Formula & Space group & System & Functional & Remark & Result \\
\hline
bare Co(0001) & - & reaction Mo(MeCp)(CO)2(NO) → O* + C8H7MoNO2* (Mo(MeCp)(CO)2(NO) = dicarbonyl(methylcyclopentadienyl)(nitrosyl)molybdenum), 0.84 nm² cell, gas at 10 Pa & transition-state theory on rev-vdW-DF2//r2SCAN+rVV10 & this method missed its lab check on sticking probabilities; other bonds change too; with estimated vibrations & Arrhenius activation energy for reaction from the adsorbed state (250 °C) 0.56 eV; decadic logarithm of the rate coefficient in s⁻¹ for reaction out of the adsorbed state at 250 °C 7.7; lg(k$_{rev}$/s⁻¹), T = 250 °C -13.8; log10 γ (γ = reaction probability per collision) at 250 °C 0.0 \\
gas-phase reaction AsCl2Br → AsCl2 + Br & - & - & a collision-limit estimate on CCSD(T)//PBE0-D3(BJ) & not checked against measurements & log₁₀ of the upper-bound high-pressure-limit rate coefficient in s⁻¹ at 200 °C -10.5; log₁₀ of the upper-bound high-pressure-limit rate coefficient in s⁻¹ at 300 °C -5.8; log₁₀ of the upper-bound high-pressure-limit rate coefficient in s⁻¹ at 400 °C -2.6 \\
quartz (SiO$_{2}$) & P3$_{2}$21 & carbon substitutional on silicon, charge +1, spin 1/2, about C1 symmetry, nucleus: Si with 4 O at 1.61 to 1.62 Å, 4.15 Å from the atom with the most spin & PBEsol on HSE06 geometries & - & spin density integrated over the atom's Voronoi cell 0.000 electrons \\
added oxygen atom in amorphous Ru$_{70}$Ta$_{30}$ & - & in one cell, at the highest saddle of the easiest endless path, with nearby atoms Ru 1.99, Ru 2.03, Ru 2.04, Ta 2.16, Ta 2.65 Å away, without zero-point energy & r²SCAN & not checked against measurements; for H in metallic glasses such barriers are mostly above the measured ones; a learned potential made the glass & permeation activation energy E$_{P}$ per atom relative to O$_{2}$ gas in its triplet state -0.66 eV \\
aqueous-phase oxidation of SiHF$_{2}$-SiH$_{3}$ (a model cluster for silicon) by HO$_{2}$⁻ at the Si-Si bond & - & microsolvated by 3 additional H2O, c(etchant) = 1 mol/L, oxidation in multiple steps & r2SCAN-D4/SMD//B3LYP-D4 & this method missed its lab check; no saddle was found, so a constrained structure stands in for it; in ωB97M-V/SMD it lies below a neighboring minimum, so is no barrier from that side & ΔG‡(TS1) vs. separated reactants (Si–O formation, 25 °C) 15.0 kJ/mol \\
Al–Ni pair (neutral atoms, isolated) & - & b = 0 trajectory on the lowest electronic state found, as a function of relative translational energy & scalar-relativistic Hartree-Fock & not checked against measurements & r$_{min}$ at 3 eV 1.829 angstrom; r$_{min}$ at 10 eV 1.442 angstrom; r$_{min}$ at 30 eV 1.147 angstrom; r$_{min}$ at 100 eV 0.881 angstrom; r$_{min}$ at 300 eV 0.665 angstrom; r$_{min}$ at 1000 eV 0.4476 angstrom \\
HfZrO$_{4}$ & Pc & silicon substitutional on hafnium adjacent to a silicon substitutional on hafnium, defect with net charge 0 in the polar orthorhombic polymorph, (001) planes occupied alternately by hafnium and zirconium & r²SCAN & such values missed their lab check & initial-state O 1s core-level binding energy shift relative to the pristine crystal for an atom 3.7 Å from the defect center (higher value of 2 inequivalent site types at that distance) 0.05 eV; O 1s XPS binding energy shift from the pristine host (initial-state approximation, one atom 4.9 Å away from the defect center) 0.09 eV; O 1s XPS binding energy shift from the pristine host (initial-state approximation, one atom 5.9 Å away from the defect center) -0.31 eV \\
HfO2 & Pca21 & Si on Hf's site, charge -1, spin 1/2, about C1 symmetry, nucleus: Si with 3 O at 1.68 to 1.71 Å, part of the defect and with the most spin & r2SCAN on HSE06 geometries & the electron may be partly the host's own; the isotropic part lacks core polarization & isotropic HFCC of ²⁹Si -1763 MHz; axial spin-dipolar term b of the ²⁹Si A-tensor (A∥ = a$_{iso}$ + 2b) -57.5 MHz \\
gaseous RuCp(CO) & - & name: carbonyl(cyclopentadienyl)ruthenium & ωB97X-D3(BJ) & - & shortest Ru–C bond length (central atom to ligand) 1.871 angstrom; max. central atom-ligand distance d(Ru-C) 2.240 angstrom; ∠(C–Ru–Cp_cent) 128 deg \\
underdense amorphous InGaZnO$_{4}$ of density 5.53 g/cm³ & - & Ga atom (with a share of the trapped electrons; neighbours O at 1.87, 1.91 and 1.96 Å; nearest metal Zn at 2.61 Å; 1.46 Å from the defect) at an O vacancy (charge 0; the missing O was bonded to 1 In, 1 Ga and 1 Zn; nearest metals Ga at 1.5 Å, Zn at 1.7 Å, In at 2.1 Å, Ga at 2.8 Å and Ga at 3.3 Å) & r²SCAN & such values missed their lab check; a learned potential made the glass & NQCC C_Q for Ga-71 -17.4 MHz; η (EFG) 0.53 \\
bare C54-TiSi2(001) & - & N atom (bonded to 2 Si and 2 Ti of the surface) of adsorbed atomic N, coverage 0.64 per nm² & PBEsol ΔSCF on r2SCAN+rVV10 geometries & not checked against measurements; the thin slab distorts; the surface is metastable, as it has a lower form & E$_{B}$(N 1s) + Φ(adsorbate-free surface) − E$_{B}$(N 1s of N bonded to 3 H in gas-phase NH$_{3}$) -4.72 eV \\
sodium interstitial in amorphous Si$_{4}$O$_{5}$N$_{2}$ & - & Fermi level at the middle of the band gap & HSE06 on r2SCAN geometries & not checked against measurements; a learned potential made the glass & lowest-energy charge state 1 e \\
the gas-phase dissociative ionization e⁻ + POCl3 → PCl3⁺ + O + 2 e⁻ & - & - & r2SCAN-D4//ωB97X-D3(BJ) & not checked against measurements & thermochemical reaction threshold ΔE(0 K) 14.86 eV \\
amorphous gallium zinc oxide with an atomic Ga:Zn ratio of 2:1 & - & O atom (bonded to 2 Ga and 2 Zn at 1.88 to 2.23 Å), melt-quench model no. 1, without defects & r²SCAN & such values missed their lab check; a learned potential made the glass & oxygen-17 quadrupolar coupling C_Q -2.94 MHz; η (EFG) 0.28 \\
cluster of 6 Mo atoms on adsorbate-free tetragonal W$_{2}$N(001) isostructural with β-Mo$_{2}$N & - & minimum-energy piled-up or vertical arrangement & PBEsol & the surface is metastable, as it has a lower form & closest Mo···Mo contact within the cluster 2.39 angstrom; shortest distance to a surface N atom 2.04 angstrom; overall charge state of the cluster from Bader charge analysis 0.55 e; total Hirshfeld spin moment of the cluster 0.0 μB; E$_{adh}$ (vs. isolated cluster at its as-adsorbed geometry, positive if bound) 19.56 eV \\
reaction Ru(cymene)* → Ru* + cymene* on Ru(10-11) & - & cymene: p-cymene & RPBE//rev-vdW-DF2 & this method puts whole depositions too far uphill & reaction energy with each species adsorbed separately 0.36 eV \\
bixbyite In$_{2}$O$_{3}$ & - & nitrogen in an interstitial position, charge 0, C1 symmetry, local vibrational mode: the 2nd highest of 3, an asymmetric In-N-In stretch & r²SCAN & may lie within the host's longitudinal optical band & mode kinetic energy fraction on the defect N 0.59; modal KE fraction (In neighbour, 2.13 Å from defect N) 0.03; fraction of the mode's kinetic energy on a nearby O atom 0.03; tilt of the defect N atom's oscillation direction away from ⟨110⟩ 23 deg \\
the gas-phase silylation Al(CH3)2Cl + SiH2Cl2 → Al(SiHCl2)(CH3)Cl + CH4 & - & - & CCSD(T)//ωB97X-D3(BJ) & not checked against measurements & activation enthalpy ΔH‡ at 298 K for the singlet pathway from isolated reactants 150.0 kJ/mol \\
adsorbate-free InN(10$\bar{1}$0) & - & reaction Mg (adatom) + In (top layer) → Mg (top layer) + In (adatom) (incorporation of an adatom), surface cell area 1.61 nm² & r2SCAN+rVV10 & - & Bader charge of the Mg atom (as an adatom) 1.40 e; Bader charge of the Mg atom (in the top layer) 1.68 e \\
gas-phase reaction Si(CH3)3(OC(CF3)(CHC(CF3)(O))) → Si(CH2)(CH3)(OC(CF3)(CHC(CF3)(O))) + CH4 & - & - & r2SCAN+rVV10//PBE0-D3(BJ) & the same calculation in ωB97M-V missed its lab check on main-group barriers & ΔH‡ at 298 K for one step 317.6 kJ/mol \\
GaN & - & hydrogen in an interstitial position adjacent to an aluminum substitutional on gallium, charge +1, Cs symmetry, local vibrational mode: the 3rd highest of 6, in a phonon gap & r²SCAN & - & mode kinetic energy fraction on the defect H 0.23; fraction of the mode's kinetic energy on a nearby N atom (larger contribution of 2 such atoms) 0.20; modal KE fraction (N neighbour, 1.01 Å from defect H) 0.11; fractional contribution to the mode kinetic energy from a Ga neighbour 1.92 Å away from the H of the defect 0.03; normalised kinetic energy distribution (KED) weight of the N atom contributing less to the mode out of 2 nearby 0.03; angle of the mode eigenvector to the crystallographic c axis at the defect's hydrogen atom 88 deg \\
a 3-atom Ir cluster on bare AlN(10-10) & - & lowest form found, unreacted with the surface & r2SCAN+rVV10 & this method missed its lab check & energy gain per atom on clustering of isolated adatoms (positive if clustering is favorable) 1.42 eV; energy to remove one atom from the cluster as an isolated adatom 2.24 eV; energy per atom relative to the bulk metal 2.31 eV; average binding energy per atom of the supported cluster, free-atom reference (positive = bound) 5.26 eV \\
Cu2O(100) with 5.6 bridging OH per nm² (a model of copper's native oxide) & - & (1,3-cyclohexadiene)(p-cymene)ruthenium adsorbed, 1.43 nm² cell & HSE06-D3(BJ)//r2SCAN+rVV10 & not checked against measurements; crowded by its periodic images & adsorption energy for molecular (undissociated) adsorption, negative if favourable -1.43 eV \\
Cu–As pair (neutral atoms, isolated) & - & lowest-energy state found, separate α and β spatial orbitals & scalar-relativistic ωB97M-V & unlike r2SCAN's & N$_{α}$ − N$_{β}$ at R = 0.45 Å 2 \\